Calculated properties

1. NbMoSe4 in P-6m2, +0.75% biaxial strain in the (0001) plane: rev-vdW-DF2 density of states within about 0.2 eV of the Fermi level 0.479 states/eV per atom, energy relative to the unstrained cell 1.225 meV/atom, mean in-plane stress, positive in tension 1.435 GPa
2. CrTe2, sheet, -0.8% uniaxial strain along a shortest lattice vector: GGA-PBEsol mean distance to the nearest neighbour 2.655 Å, height between the outermost atoms 3.304 Å, shortest distance from Te to its first shell of neighbours 2.655 Å, longest distance from Te to its first shell of neighbours 2.661 Å, transverse strain in the plane 0.359 %
3. IrMoO5 in Pmma, +1.2% shear strain between [001] and [010]: r²SCAN longest distance from O to its first shell of neighbours 2.336 Å
4. BaSrTiSnO6 in F-43m, -4.5% biaxial strain in the (001) plane: HSE06+D3(BJ)-ATM theoretical smallest direct gap 5.187 eV
5. Co2PtNiAl4 in P4/mmm: GGA-PBEsol volume 12.1 Å³/atom
6. Nb₄CN₃ in P3m1, no. 156, ordered, space group P3m1, 25% unlike pairs: r²SCAN volume 11.1 Å³/atom
7. ordered Ba₂ZnAs₀.₅P₀.₅Bi in Cm, no. 8, biaxial ε∥ = +3%, (001) plane: GGA-PBE longest distance from Bi to its first shell of neighbours 2.958 Å, strain normal to the (001) plane -1.856 %
8. MgZn₂S₂Se in Imm2, no. 44, same cell size and shape as CdZn₂S₂Se: HSE06@PBE theoretical smallest direct gap 3.021 eV
9. ordered Sc₀.₅In₀.₅N in R-3m, no. 166, -1.5% [0001] uniaxial strain: GGA-PBE (remark: doubtful) hole mass (harmonic mean over directions) 0.631 m_e
10. PbAl7 in R-3m: DFT-LDA density 4.527 g/cm³, mean distance to the nearest neighbour 2.807 Å, lattice constant a 2.995 Å, lattice constant c 56.09 Å, mean distance from the Pb site to its 12 nearest neighbours 3.150 Å
11. MgCuGaAl₃O₈ in R3m, no. 160: GGA-PBE theoretical band gap 0.00 eV
12. Al₅BN₆ in P3m1, no. 156, at a pressure of 7.5 GPa: r²SCAN electron effective mass 0.38 m_e